First-principles data

Calculations on gaseous PdCp2 (name: bis(cyclopentadienyl)palladium) with ωB97M-V//ωB97X-D3(BJ) (remark: a ground state's spin is unsure) yield a C(2p) character of the hole left by vertical ionisation of 68 %, a Pd(4d) character of the hole left by vertical ionisation of 32 % and a hole-orbital RMS radius (vertical ionisation) of 2.2 Å.
With ωB97M-V//ωB97X-D3(BJ), we obtain for gaseous Mg(iPr)2 (name: diisopropylmagnesium) a C(2p) character of the hole left by vertical ionisation of 75 %, a H(1s) character of the hole left by vertical ionisation of 15 %, a C(2s) character of the hole left by vertical ionisation of 6 %, a fraction of the orbital vacated by vertical ionization not spanned by the occupied free-atom shells of 4 % and a hole-orbital RMS radius (vertical ionisation) of 2.5 Å.